crystal  space group  functional  net magnetization [Bohr magnetons per atom]
Tl2In32Se15S31  Pm  HSE  0.00
Cu6GaGe  P-6m2  r²SCAN  0.00
PaTaC2  R-3m  r²SCAN  0.00
Ba4PdPt3Si4  R3  r²SCAN  0.00
Hf2OsBi  P4/mmm  r²SCAN  0.00
BeV2Si21O48  C2  r²SCAN+rVV10  0.00
Cs2Th2O5  C2/m  r²SCAN  0.00
Tl2Ba2Cu3F12  Pn-3  r²SCAN  0.16